First-principles data

Within HSE06@PBE, Mg2ZnCl6 (C2/m) ((001) plane strained biaxially by -2%) is found to have a theoretical smallest direct gap of 6.455 eV.